Calculated properties

Within PBEsol (partly with r2SCAN force constants) + T-matrix and Boltzmann transport, phosphorus substituting for carbon (P_{C}) in 4H-silicon carbide (4H, C(k) site, q = +1, defect concentration 1×10²⁰ cm⁻³, free-carrier scattering neglected, directionally averaged) (remark: the same calculation in r2SCAN missed its lab check on dopants that give free carriers; the defect's scattering is probably a little low) is found to have a loss of lattice thermal conductivity (LTC) at 300 K of 35 % and an increase in thermal resistivity at 300 K of 1.3 m K/kW.